(001)-oriented TiO2/HfO2 superlattice in the rutile structure, stress-free stack of alternating 2- and 2-cation-plane slabs, I-4, ideal rutile coordinates with b ≥ a, evaluated for one domain at 0 K and constant strain; r2SCAN+rVV10 with PBEsol's Born charges and ε∞ (remark: this method missed its lab check; functionals give different space groups; undoped rutile TiO2 comes out much too soft); cross-plane relative permittivity εr between applied fields of ±1 MV/cm: 54.0; P(1 MV/cm) − P(0) normal to the layers: 4.70 μC cm⁻²; stored energy density ∫E dP from 0 to 1 MV/cm normal to the layers: 2.35 J/cm³
perovskite cell of 4 SrTiO3 units with 1 of its titanium atoms replaced by hafnium, stress-free, space group P1, pseudocubic axes a ≤ b ≤ c, single domain at 0 K and fixed strain; r2SCAN+rVV10 with PBEsol's Born charges and ε∞ (remark: this method missed its lab check; seems to include a switch that may be irreversible; the cell is polar, so this may be a frozen ferroelectric's response; its symmetry isn't settled; omits the quantum motion that keeps real SrTiO3 non-polar); differential permittivity along b averaged over fields from −1 to +1 MV/cm: 152; induced polarization along b at 1 MV/cm (stiffer sense): 8.79 μC cm⁻²; dielectric energy density at 1 MV/cm applied in the less easily polarised sense of the b axis: 3.44 J/cm³; field-induced polarization at 1 MV/cm along b in the softer sense: 17.86 μC cm⁻²; dielectric energy density at 1 MV/cm applied in the more easily polarised sense of the b axis: 3.75 J/cm³